the reaction Al(Me-amd)* → Al* + Me-amd* on Ru(10-11), Me-amd: N,N'-dimethylacetamidinate
functional: optB88-vdW//rev-vdW-DF2
remark: the same calculation in rev-vdW-DF2 missed its lab check
activation barrier from the adsorbed reactant: 0.74 eV

decomposition of adsorbed acetylacetonate to CH3C(O)CC(CH3)O* and H* over Mo(110), acac: acetylacetonate
functional: r²SCAN+rVV10//rev-vdW-DF2
remark: the same calculation in rev-vdW-DF2 missed its lab check
activation barrier from the adsorbed reactant: 0.42 eV

RhF6* dissociation to RhF5* + F* at the (111) surface of rhodium
functional: r²SCAN+rVV10//rev-vdW-DF2
remark: the same calculation in rev-vdW-DF2 missed its lab check; the energy of spin polarization is rev-vdW-DF2's; the slab's lower magnetic state isn't used
activation barrier from the adsorbed reactant: 0.07 eV